Crystal	Space group	Case	Theory	Volume [Å^3/atom]
monoclinic W$_2$NbS$_5$Te	Cm, #8	-1% biaxial strain in the (010) plane	rev-vdW-DF2	19.3
W3VSe3Te5	P3m1	-	rev-vdW-DF2	23.5